Task: estimate the GGA-PBEsol result for the (10-10) surface of greenockite (CdS) (7.2 Å slab).
Answer: conduction band minimum below the vacuum level 4.3 eV
Experiment gives CdS (P63mc) an electron affinity of 4.5 eV (approximate value).

Q: What does HSEsol give for a (110) film of As$_2$CdGe (film thickness ~8 Å, plane indexed on the ordered lattice)?
A: The conduction band minimum below the vacuum level is 4.3 eV.

Q: What does GGA-PBEsol give for the (110) surface of monoclinic AlGaO$_3$ [C2/m, No. 12] (11.6 Å slab)?
A: The conduction band minimum below the vacuum level is 3.9 eV.

Q: What does HSE06@PBE give for the (010) surface of Ga3P2As [Imm2] (11.7 Å film)?
A: The conduction band minimum below the vacuum level is 4.0 eV.